Crystal  Symmetry  Theory  net magnetic moment μ [Bohr magnetons per atom]
Mn2Au4Cu3  C2/m  PBEsol  0.90